Calculated properties

a-InGaO (In:Ga = 1:5), O atom (neighbours Ga at 1.88 Å (which has 4 O), Ga at 2.08 Å (6 O), In at 2.25 Å (6 O), In at 2.40 Å (6 O)), defect-free, quenched sample 2, 1 eV broadening, energy scale calibrated to ZnO's measured peak / r2SCAN with half a core hole (remark: not checked against measurements; a learned potential made the glass) / peak cross-section of the O K-edge absorption (1st of 3 peaks): 1.41 Mb / peak cross-section of the O K-edge absorption (2nd of 3 peaks): 0.82 Mb / peak cross-section of the O K-edge absorption (3rd of 3 peaks): 0.83 Mb
HZO (Pc), (H<sub>i</sub> + Sc<sub>Hf</sub>) complex, net spin 1 μB at charge +1 and 0 μB at charge 0, in a metastable form at charge +1 / DD-r2SCAN (remark: the host itself traps this carrier about as well) / transition level above valence band (+1/0): 0.90 eV / transition level below conduction band (+1/0): 5.43 eV
TeO<sub>2</sub> in non-crystalline form, reaction Te-O + HF → Te-F + H-O of one molecule with one Te-O bond, at one 1.91 Å bond picked as typical, with the attacked Te bonded to 3 O, and the leaving O to 2 Te at an angle of 131° to the bond / r2SCAN on r2SCAN+rVV10 geometries (remark: the same calculation in r2SCAN+rVV10 missed its lab check on reaction energies; a learned potential made the glass; the molecule splits at another bond first; the attacked bond doesn't fully break) / reaction energy (from the free gas and the empty glass, negative if favourable): -0.07 eV
gaseous Rh(PMe3), name: (trimethylphosphine)rhodium / G0W0@ωB97X-D3(BJ)//ωB97X-D3(BJ) (remark: not checked against measurements) / binding energy of occupied level 7 (counted from the highest, with levels of like energy grouped): 10.5 eV / binding energy of occupied level 8 (counted from the highest, with levels of like energy grouped): 11.8 eV / binding energy of occupied level 9 (counted from the highest, with levels of like energy grouped): 13.6 eV / binding energy of occupied level 10 (counted from the highest, with levels of like energy grouped): 14.0 eV / binding energy of occupied level 11 (counted from the highest, with levels of like energy grouped): 14.8 eV / binding energy of occupied level 12 (counted from the highest, with levels of like energy grouped): 15.2 eV
hydroxylated wurtzite ZnO(10-10) with 3.0 terminal OH, 3.0 bridging OH and 3.0 H<sub>2</sub>O per nm², C atom (in C2H6Ga; bonded to 3 H and Ga; one of 2 alike) of the adsorbed product of the step O-H* + GaMe3 → O-GaMe2* + CH4, coverage 0.75 per nm² / PBEsol ΔSCF on r2SCAN+rVV10 geometries (remark: its lab check passed, but had no case like this; the product may have lower forms) / core-level C 1s binding energy (from the vacuum level of the adsorbate-free surface, calibrated to one measured line): 288.49 eV
fluorinated m-ZrO<sub>2</sub>(-111), F areal density 18.0 × 10¹⁴ cm⁻², ligand transfer F* + BCl3 → Cl* + BFCl2, which hands Cl to a top Zr atom (originally bonded to 5 F and 3 O; already with 1 Cl in place of as many F), 1.33 nm² cell / r2SCAN+rVV10 (remark: not checked against measurements; a surface atom is also pulled from its site; the starting surface has a lower form; the surface is metastable, as it has a lower form) / reaction energy (from the separated reactants to the adsorbed products, before desorption): -0.09 eV
rhombohedral BaTiO3 (R3m), interstitial Pd / DD-RSH-CAM (remark: a lower state may be missing; a further charge may be stable; this method missed its lab check) / highest stable charge: 4 e / lowest stable charge: 0.00 e
zinc-blende InP (F-43m), Si on In's site next to interstitial H, charge +1, spin 1/2, about C3v symmetry, nucleus: In with 4 P at 2.54 to 2.59 Å, 6.86 Å from the atom with the most spin, mean of 3 alike / DD-PBE0 on HSE06 geometries (remark: this charge is never the stable one; the isotropic part lacks core polarization) / isotropic ¹¹⁵In hyperfine coupling a: 121 MHz / axial ¹¹⁵In hyperfine coupling b (A∥ = a + 2b): 7.58 MHz
cadmium telluride (F-43m), in shear on (001) along [100], other stresses relaxed / r²SCAN / true shear stress (at 1.4% shear strain): 0.28 GPa / true shear stress (at 3.5% shear strain): 0.70 GPa / true shear stress (at 7% shear strain): 1.40 GPa / true shear stress (at 10.5% shear strain): 2.10 GPa / true shear stress (at 14% shear strain): 2.80 GPa / true shear stress (at 17.5% shear strain): 3.48 GPa
monoclinic As2Se3 (P21/c), Rh on As's site, on the 4e site with 3 Se neighbours at a mean 2.42 Å / DD-RSH-CAM (remark: a charge may not be stable; a further charge may be stable) / highest stable charge: 2 e / lowest stable charge: -4 e
reaction Si2Cl6* → 2 SiCl3* on Si-terminated C54-TiSi2(111) precovered with 8.8 Si per nm², 1.36 nm² cell / RPBE//rev-vdW-DF2 (remark: DFT didn't follow the whole path; the clean surface's value is doubtful) / energy of the transition state less that on the clean surface, both relative to the gas: 0.14 eV
β-Ga2O3 (C2/m), interstitial H next to interstitial O, net spin 0 μB at charge +1 and 1 μB at charge 0 / r²SCAN (remark: one charge is never the lowest (negative U)) / mass-weighted displacement ΔQ between the charge states (+1/0): 5.33 amu^½ Å / largest displacement of an atom between the charge states (+1/0): 0.73 Å